We ran TASK on interstitial O near the a-HfO₂/a-InGa₃Zn₂O₈ interface (0.1 Å into the amorphous HfO2 from interface 2, bonded to 1 Hf + 2 O at charge +2, bonded to 2 Hf + 1 In at charge -2) (remark: one site in one model; one charge is only metastable; the glass itself may hold the carrier; the same calculation in HSE06 missed its lab check) and found that its thermodynamic transition level ε(+2/+1) relative to the valence band maximum of amorphous InGa₃Zn₂O₈ is -0.82 eV and its thermodynamic transition level ε(+1/0) relative to the valence band maximum of amorphous InGa₃Zn₂O₈ is -0.45 eV.